First-principles data

Zr<sub>3</sub>HfN<sub>4</sub>O<sub>2</sub> [Amm2] was studied in DFT-PBEsol (remark: doubtful: it relaxed to a cell whose proportions differ from the given one's by over 8%), where its cell volume per atom equals 17.4 Å³/atom. Within DFT-r2SCAN, the (100) surface of AgBO2 [C2/c] (8.7 Å film) is found to have a CBM depth below vacuum of 5.16 eV. Within DFT (LDA), a film, in (010) orientation, of ZnHg<sub>3</sub>S<sub>4</sub> (film thickness ~8 Å, plane indexed on the ordered lattice, Se replacing the outermost S atoms) is found to have a theoretical min. direct gap of 0.924 eV. Ga<sub>3</sub>La [P6<sub>3</sub>/mmc] was studied in r2SCAN+SOC, where its N(E) within ~0.4 eV of E<sub>F</sub> equals 0.286 states/eV per atom.